Calculated properties

Crystal & Space group & System & Method & Remark & Result \\
\hline
In$_{2}$Cu$_{3}$ & No. 164 & (0001) face, 16.1 Å thin film & LDA & doubtful: it includes the strain energy of another functional's geometry & surface energy per unit area 1.19 J m⁻² \\
LaMgSi$_{2}$ & No. 141 & zirconium substituting for lanthanum (ZrLa), 1/8 substitution & PBEsol & - & density of states N(E) averaged over approximately E$_{F}$ ± 0.4 eV 0.310 states/eV per atom \\
InSc$_{4}$GeC$_{2}$ & No. 187 & (11$\bar{2}$0) face, 8.2 Å thin film & HSE12+SOC & - & E$_{vac}$ − E$_{F}$ 2.95 eV \\
MoWTaP$_{3}$ & No. 146 & zirconium substituting for tantalum (ZrTa), 1/4 substitution & r2SCAN & - & cell parameter a 5.682 Å; c-axis lattice parameter 9.704 Å; avg. dopant–NN distance (6 neighbors) 2.540 Å; atomic volume change ΔΩ/Ω$_{0}$ 1.339 % \\
UBa$_{2}$Na$_{2}$O$_{2}$S$_{4}$ & No. 2 & - & HSE06 & - & theoretical widest DOS gap near the Fermi level E$_{F}$ 2.699 eV; theoretical energy gap between occupied and unoccupied states 2.699 eV \\
Sr2PtNi3Sb4 & P-4m2 & neutral Pt-on-Sb antisite (site 2 of 3), 30-atom cell, from the pure elements & PBEsol & - & formation energy E$_{f}$ 0.57 eV \\
V$_{2}$TaHfGe$_{2}$ & No. 99 & scandium substituting for hafnium ($\mathrm{Sc_{Hf}}$), 1/4 substitution & r2SCAN & - & cell parameter a 3.628 Å; c-axis lattice parameter 7.181 Å; avg. dopant–NN distance (5 neighbors) 2.688 Å; atomic volume change ΔΩ/Ω$_{0}$ 0.124 % \\
CrKSeTe & No. 160 & neutral potassium vacancy (VK), 28 atoms per supercell & PBEsol+DMFT & - & largest paramagnetic-state d-shell local moment at long times 3.392 Bohr magnetons; maximum short-time (τ = 0) d-shell moment 3.586 Bohr magnetons \\
MnTiO$_{4}$ & No. 119 & (100) face, 5.6 Å thin film & PBEsol+SOC & - & magnetization M 0.50 μB per atom \\
AlAgY & No. 187 & - & PBEsol & - & volume per atom 21.0 Å3/atom \\
Au7AgIn6Sn2 & Pmm2 & neutral Au-on-In antisite (site 4 of 4), 32-atom cell, from the pure elements & PBEsol & - & formation energy E$_{f}$ 0.64 eV \\
MgYNiCu & F-43m & (110) surface, 6.9 Å film & PBEsol & - & theoretical band gap E$_{g}$ 0.00 eV \\